Computed values

With r2SCAN+rVV10, we obtain for a-Te-As-In (16 at.% As and 8 at.% In, balance Te) (remark: a learned potential made the glass) a harmonic heat capacity (100 K) of 0.174 J/(g K), a harmonic heat capacity (150 K) of 0.193 J/(g K), a harmonic heat capacity (200 K) of 0.200 J/(g K), a harmonic heat capacity (250 K) of 0.204 J/(g K), a harmonic heat capacity (300 K) of 0.206 J/(g K) and a harmonic heat capacity (400 K) of 0.208 J/(g K).

Calculations on amorphous indium silicon germanium oxide (In₀.₆₆Si₀.₂₂Ge₀.₁₂O₁.₆₇) with r2SCAN+rVV10 (remark: a learned potential made the glass) yield a harmonic heat capacity (500 K) of 0.495 J/(g K) and a harmonic heat capacity (600 K) of 0.514 J/(g K).

With r2SCAN+rVV10, we obtain for a-Se-Ge-In (20 at.% Ge and 8 at.% In, balance Se) (remark: a learned potential made the glass) a harmonic heat capacity (100 K) of 0.213 J/(g K), a harmonic heat capacity (150 K) of 0.255 J/(g K), a harmonic heat capacity (200 K) of 0.275 J/(g K), a harmonic heat capacity (250 K) of 0.286 J/(g K), a harmonic heat capacity (300 K) of 0.293 J/(g K) and a harmonic heat capacity (400 K) of 0.300 J/(g K).

Calculations on amorphous Fe73B16Ta11 with DFT (r2SCAN) (remark: a learned potential made the glass) yield a harmonic heat capacity (100 K) of 0.190 J/(g K), a harmonic heat capacity (150 K) of 0.262 J/(g K), a harmonic heat capacity (200 K) of 0.304 J/(g K), a harmonic heat capacity (250 K) of 0.330 J/(g K), a harmonic heat capacity (300 K) of 0.347 J/(g K) and a harmonic heat capacity (400 K) of 0.366 J/(g K).

Calculations on amorphous Ni₂Pd₂P alloy with DFT (r2SCAN) (remark: a learned potential made the glass) yield a harmonic heat capacity (100 K) of 0.205 J/(g K), a harmonic heat capacity (150 K) of 0.261 J/(g K), a harmonic heat capacity (200 K) of 0.291 J/(g K), a harmonic heat capacity (250 K) of 0.308 J/(g K), a harmonic heat capacity (300 K) of 0.318 J/(g K) and a harmonic heat capacity (400 K) of 0.329 J/(g K).

Calculations on a-(Hf₀.₅₁Ti₀.₃₅Zr₀.₁₄)O₂ with r2SCAN+rVV10 (remark: a learned potential made the glass) yield a harmonic heat capacity (500 K) of 0.435 J/(g K) and a harmonic heat capacity (600 K) of 0.450 J/(g K).

Calculations on a-Si₂₃.₃B₁₄.₉O₄₇.₆N₁₄.₂ with r2SCAN+rVV10 (remark: a learned potential made the glass) yield a harmonic heat capacity (100 K) of 0.259 J/(g K), a harmonic heat capacity (150 K) of 0.413 J/(g K), a harmonic heat capacity (200 K) of 0.549 J/(g K), a harmonic heat capacity (250 K) of 0.668 J/(g K), a harmonic heat capacity (300 K) of 0.771 J/(g K) and a harmonic heat capacity (400 K) of 0.933 J/(g K).

With r2SCAN+rVV10, we obtain for amorphous silicon zinc titanium oxide (Si₀.₆₄Zn₀.₂₄Ti₀.₁₂O₁.₇₆) (remark: a learned potential made the glass) a harmonic heat capacity (100 K) of 0.262 J/(g K), a harmonic heat capacity (150 K) of 0.392 J/(g K), a harmonic heat capacity (200 K) of 0.498 J/(g K), a harmonic heat capacity (250 K) of 0.584 J/(g K), a harmonic heat capacity (300 K) of 0.655 J/(g K) and a harmonic heat capacity (400 K) of 0.760 J/(g K).

With r2SCAN+rVV10, we obtain for amorphous zirconium tantalum oxide (Zr₀.₅₃Ta₀.₄₇O₂.₂₃₅) (remark: a learned potential made the glass) a harmonic heat capacity (500 K) of 0.423 J/(g K) and a harmonic heat capacity (600 K) of 0.438 J/(g K).

Calculations on amorphous aluminum silicon yttrium lanthanum oxide (Al₀.₅₁Si₀.₂Y₀.₁₅La₀.₁₄O₁.₆) with r2SCAN+rVV10 (remark: a learned potential made the glass) yield a harmonic heat capacity (100 K) of 0.208 J/(g K), a harmonic heat capacity (150 K) of 0.327 J/(g K), a harmonic heat capacity (200 K) of 0.426 J/(g K), a harmonic heat capacity (250 K) of 0.504 J/(g K), a harmonic heat capacity (300 K) of 0.566 J/(g K) and a harmonic heat capacity (400 K) of 0.652 J/(g K).

With r2SCAN+rVV10, we obtain for amorphous Al34Ge31Si30Sr5 oxide (remark: a learned potential made the glass) a harmonic heat capacity (100 K) of 0.235 J/(g K), a harmonic heat capacity (150 K) of 0.361 J/(g K), a harmonic heat capacity (200 K) of 0.466 J/(g K), a harmonic heat capacity (250 K) of 0.551 J/(g K), a harmonic heat capacity (300 K) of 0.620 J/(g K) and a harmonic heat capacity (400 K) of 0.720 J/(g K).

With DFT (r2SCAN), we obtain for amorphous W₂NiP alloy (remark: a learned potential made the glass) a harmonic heat capacity (500 K) of 0.211 J/(g K) and a harmonic heat capacity (600 K) of 0.213 J/(g K).